[RPBE//rev-vdW-DF2] the reaction AlH2(N(CH3)2)* → AlH(N(CH3)2)* + H* on Al-terminated Al3Ta(110) (remark: this method puts whole depositions too far uphill): reaction energy at infinite separation of the adsorbed species = 0.62 eV
[hybrid DFT (HSE06)] nitrogen incorporated in place of oxygen in an amorphous oxide of In, Ga and Zn in the atomic ratio 3:1:2, O site originally coordinated by Ga (1.95 Å) and three In (2.08, 2.19 and 2.27 Å) (remark: a learned potential made the glass; not checked against measurements, and a related check on crystals missed; the RPA puts such levels lower in energy; one site in one model): (+1/−1) thermodynamic transition level below the conduction band edge = 0.56 eV
[DFT (r2SCAN)] TiAl3 in I4/mmm, (110) facet, D022 structure, 16.2 Å slab, relaxed in the 1×1 cell, cut between atomic planes 1.35 Å apart, with Al outermost on one side and Ti and Al on the other, on the side cut with Ti and Al outermost, for the outermost Al atom (remark: may depend on the slab's thickness; r2SCAN probably overstates the clean faces' magnetism): outward displacement from the ideal bulk position = -0.24 Å, magnitude of the lateral shift from the unrelaxed bulk position = 1.38 Å, partial charge from Bader analysis = 0.07 e, nearest-neighbour Al-Al distance = 2.511 Å
[transition-state theory on optB88-vdW//r²SCAN+rVV10] bare Ru(0001), reaction Ru(C6H6)(chd) → Ru(chd)* + C6H6* (Ru(C6H6)(chd) = (benzene)(1,3-cyclohexadiene)ruthenium) at a full inhibitor layer of (dimethylamino)trimethylsilane (bound by SiMe3(NMe2) → SiC5H14N* + ½ H2; 1.9 per nm²), 1.57 nm² cell, gas at 10 Pa (remark: not checked against measurements; from a constrained structure, not a true saddle; the inhibitors move aside, over an unknown barrier; the product can fall back, so it assumes a further step that takes 1 s; the top may be a constrained point on the way into the layer; with estimated vibrations): log10 of net reaction events per site per second at 150 °C, disregarding competing reactions = -1.8, log10 of net reaction events per site per second at 250 °C, disregarding competing reactions = -3.7, log10 of net reaction events per site per second at 350 °C, disregarding competing reactions = -5.4
[non-spin-polarized r²SCAN+rVV10//rev-vdW-DF2] reaction MoOCl4* → MoOCl3* + Cl* on β-Mo2N(001) (remark: the same calculation in rev-vdW-DF2 missed its lab check; these minima needn't be the lowest): forward activation energy from the local minimum immediately preceding the transition state = 0.128 eV, reverse activation barrier from the local minimum immediately after the transition state = 0.222 eV
[ωB97M-V//ωB97X-D3(BJ)] gas-phase dissociation Co(CO)(NO)(SMe2)⁺ → Co(NO)(SMe2) + CO⁺ (remark: not checked against measurements; spin-contaminated): D(0 K) = 9.02 eV
[rev-vdW-DF2] solid Mo(C5H4tBu)2O, 2 formula units per primitive cell of the C2/c molecular crystal (remark: this method missed its lab check on differences between like compounds; this functional's sublimation energies depend on the pseudopotentials): ΔE_sub (static, no vibrations) = 125.1 kJ/mol, enthalpy of sublimation at 298 K, estimated as the static sublimation energy minus 2RT = 120.2 kJ/mol, negative of the intermolecular lattice energy = 131.9 kJ/mol, molecular relaxation energy (gas-phase minimum minus isolated molecule at its crystal geometry) = -6.8 kJ/mol
[transition-state theory with Eckart tunneling on CCSD(T)//ωB97X-D3(BJ)] gas-phase reaction Al(CH3)3 + SiH3NHSiH3 → Al(N(SiH3)2)(CH3)2 + CH4, second reactant: a molecular model of an imide bridge; surface modeled: silicon nitride (remark: not checked against measurements): log10 of the bimolecular rate constant in cm³/(molecule·s) at 100 °C (high-pressure limit) = -17.8, log10 of the bimolecular rate constant in cm³/(molecule·s) at 200 °C (high-pressure limit) = -17.4, log10 of the bimolecular rate constant in cm³/(molecule·s) at 300 °C (high-pressure limit) = -17.0, log10 of the bimolecular rate constant in cm³/(molecule·s) at 400 °C (high-pressure limit) = -16.6
[HSE06 + one-dimensional multiphonon theory] 4H-SiC in P63mc, Pt on Si's site, on the hexagonal site of Si, net spin 2 μB at charge 0 and 3 μB at charge -1 (remark: the spin is unsure; from an extrapolated curve; other routes probably dominate; such values missed their lab check badly, and real capture can be far faster): direct non-radiative multiphonon capture cross-section for holes at room temperature, defect initially in charge state -1 = 1.9e-22 cm², direct non-radiative multiphonon capture cross-section for holes at 150 K, defect initially in charge state -1 = 2.1e-22 cm², direct non-radiative multiphonon capture cross-section for holes at 450 K, defect initially in charge state -1 = 3.6e-22 cm², direct multiphonon hole capture coefficient at room temperature for the defect in charge state -1 = 1.7e-15 cm³/s, activation energy of the hole capture cross section near 300 K for charge state -1 = 0.02 eV
[r²SCAN+rVV10] wurtzite AlN with 33.3% Y on the cation sublattice, (0001) thin film under 0% biaxial strain, one quasirandom Al32Y16N48 supercell (remark: not checked against measurements): basal-plane static dielectric constant at fixed strain = 10.38, εzz (static, z ∥ c) at constant strain = 13.79
[RPBE on r²SCAN geometries] TiSi2 in Fddd, Co dissolved, rich conditions defined by equilibrium with the elemental solids or by vacancy formation energies falling to zero, other intermetallic or compound phases disregarded (remark: the same calculation in r2SCAN missed its lab check; this route is in doubt): activation energy for Ti-vacancy-mediated diffusion at equilibrium under Ti-rich conditions, referenced to the most stable site = 8.48 eV, Ti-rich equilibrium activation enthalpy of diffusion via V_Si, with its most stable site as the zero of energy = 1.87 eV, Si-rich equilibrium activation enthalpy of diffusion via V_Ti, with its most stable site as the zero of energy = 5.77 eV, activation energy for Si-vacancy-mediated diffusion at equilibrium under Si-rich conditions, referenced to the most stable site = 3.80 eV
[DFT (r2SCAN)] substitutional F on the O site in amorphous Ga-Zn-O (Ga:Zn = 1:5), on a host O site, original nearest neighbours Zn (1.88 Å), Zn (1.90 Å) and Ga (1.98 Å) (remark: a learned potential made the glass; not checked against measurements; one site in one model; in a larger cell the conduction band may take its electrons): (+1/−1) thermodynamic transition level below the conduction band edge = -1.07 eV
[PBEsol on rescaled r²SCAN geometries] Rh in Fm-3m, unsupported 0.67-nm-thick nanosheet with (110) faces, made, thickness: 5 atomic layers, top-side adsorbate: ordered O at 9.8 atoms/nm², temperature: 300 K, transport direction: [001] (remark: not checked against measurements; functionals differ widely on its moments): ballistic conductance per unit width = 8.89 G₀/nm, ballistic conductance per unit cross-sectional area = 1.03 ×10¹⁵ S/m², ratio of ballistic conductance per cross-sectional area to that of the bulk = 0.431, (σ/τ)/(σ/τ)_bulk at equal constant τ = 0.135, fraction of the adsorbate-free film's ballistic conductance along the same lattice direction = 0.654
[PBE0-D3(BJ) on r²SCAN+rVV10 geometries] low-k organosilicate glass (SiCOH) with a 1:3 CH3:Si ratio (Si30C10O55H30 supercell), reaction Si-CH3 + NH3 → Si-NH2 + CH4 of one molecule with one Si-CH3 bond, lowest obtained in a survey of bonds of the same type (remark: barely checked against measurements; the glass is a bond-switching model; probably about 0.2 eV too low, to judge by coupled cluster on molecules): saddle-point energy (isolated molecule + pristine glass taken as zero) = 1.89 eV
[rev-vdW-DF2 on r²SCAN+rVV10 geometries] single Mg atom on freestanding InSe monolayer with one Se vacancy in the top Se layer (remark: not checked against measurements; leaving the opening costs more; a lower state that displaces an atom of the sheet isn't counted): through-plane migration barrier across the sheet from the deepest site = 1.07 eV
[HSE06 on r²SCAN+rVV10 geometries] perovskite SrTiO3 with 4 Ba for Sr in 8 formula units, one quasi-random cell, stress-free (remark: not checked against measurements): total energy minus the combined energy of 0.5 SrTiO3 and 0.5 BaTiO3, each in the perovskite structure = 22.6 meV per formula unit